Computed values

At the optB88-vdW//rev-vdW-DF2 level, SiHCl* → SiH* + Cl* on Ru(0001) (remark: the same calculation in rev-vdW-DF2 missed its lab check; the barrier may be far too high, as the path may not begin at the reactant's lowest pose) shows an activation barrier from the adsorbed reactant of 0.30 eV. At the rev-vdW-DF2 level, splitting of Al(CH₃)₃* into Al(CH₃)₂* and CH₃* on the (111) face of rhodium with preadsorbed chlorine at 6.0 × 10¹⁴ cm⁻² (1.01 nm² cell) (remark: this method missed its lab check on clean surfaces' barriers; the layer rearranges into a higher form than its reference, and a lower one may exist) shows an activation barrier from the adsorbed reactant of 0.03 eV, an energy of the transition state relative to the gas-phase reactant of -1.49 eV and an energy of the transition state less that on the clean surface, both relative to the gas of 0.73 eV.